Calculated properties

r²SCAN+rVV10 gives a free-standing (100)-cut membrane of rutile-structured TiO2 (P42/mnm) comprising 6 cationic layers (2×2 supercell, 2 × (O adsorbed as peroxide) per 54 Å² cell on each surface) (remark: not checked against measurements; these methods wrongly put other TiO2 phases below rutile) a relative energy (bulk P42/mnm rutile plus free O2 at 0 K taken as zero) of 382.1 meV per cation.